Calculated properties

formula  case  theory  electronic density of states near the Fermi level (within about 0.2 eV) [states/eV per atom]  spin polarization near the Fermi level [%]  maximum site-projected spin moment [μ_B]
bcc Fe  (001) face, d_slab = 10.1 Å  PBE  1.176  -8.66  2.891